First-principles data

PBEsol on HSE06 geometries predicts that a vanadium interstitial in zinc-blende Si0.5Ge0.5 in F-43m (an ordered alloy, charge 0, spin 1/2, about C3v symmetry, nucleus: V with 4 Si at 2.42 to 2.53 Å and 6 Ge at 2.78 to 2.85 Å, part of the defect and with the most spin) (remark: not checked against measurements; the ground state is unsure) has a quadrupole coupling constant e²qQ/h for ⁵¹V of -1.54 MHz. r²SCAN ΔSCF on r²SCAN+rVV10 geometries gives a surface O atom (bonded to Si, and to In of the adsorbate; accepting an H bond from O; 0.4 Å below the adsorbate-free surface's top heavy atom) beside the adsorbed product of the step O-InMe2* + NH3 → O-InMe(NH2)* + CH4 (earlier: InMe3 binds at O-H and loses Me as CH4) on α-cristobalite SiO2(101) with 4.9 single silanols per nm² (coverage 0.61 per nm²) (remark: its lab check passed, but had no case like this; the product may have lower forms) an O 1s core-level binding energy (CLBE, from the surface's pre-adsorption vacuum level, aligned to one measured peak) of 536.55 eV, an E_B(O 1s) − E_B(substrate O 1s) of -1.42 eV, an initial-state term of ΔE_B(O 1s) relative to the substrate line of -0.78 eV and a final-state relaxation term in BE(O 1s) − BE(substrate O 1s) of -0.64 eV. TASK on r²SCAN geometries predicts that In-site-doped InGaZnO4 (R3m, Lu/(Lu + In) = 6.25 at.%, N_Lu = 7.7×10²⁰ cm⁻³) (crystal with Ga and Zn in separate layers, periodic array of neutral dopants, at the undoped r2SCAN lattice, no spin-orbit coupling) (remark: the same calculation in HSE06 missed its lab check) has a calculated ΔE_g on doping (host-like band edges) of 0.069 eV. PBEsol on rescaled r²SCAN geometries gives the Mn–Mn solute pair (both atoms on Al lattice sites) in Al (aluminum) in Fm-3m (108-site supercell) (remark: the same calculation in r2SCAN missed its lab check on indium's pairs in Cu and Ag; may not be converged with the k-mesh) a maximum binding energy among the configurations examined (attraction positive) of 0.073 eV.